With DFT-HSE06, we obtain for MnScAlS4 in Imma an ion-clamped dielectric constant of 5.99, a refractive index of 2.45, a double refraction of 0.057, a sub-bandgap reflectance of 0.176 and an αe of 20.8 Å³ per formula unit.
With r2SCAN and HSE06, we obtain for PbCu3V2O8Cl2 in Ibam an ion-clamped dielectric constant of 4.41, an ionic contribution to the dielectric constant of 10.8, a refractive index of 2.10, a double refraction of 0.131, a sub-bandgap reflectance of 0.126 and an αe of 29.3 Å³ per formula unit. Experiment gives it a refractive index of 2.35 (leningradite, single crystal, at 589 nm, greatest principal value).
Calculations on Na3SmBr6 in R-3 with DFT-HSE06 yield an ion-clamped dielectric constant of 2.89, a refractive index of 1.70, a double refraction of 0.043, a sub-bandgap reflectance of 0.067 and an αe of 28.6 Å³ per formula unit.
Calculations on zircon LuVO₄ with DFT-r2SCAN yield an ion-clamped dielectric constant of 4.14, an ionic contribution to the dielectric constant of 7.47, a refractive index of 2.03, a double refraction of 0.179, a sub-bandgap reflectance of 0.116 and an αe of 9.34 Å³ per formula unit.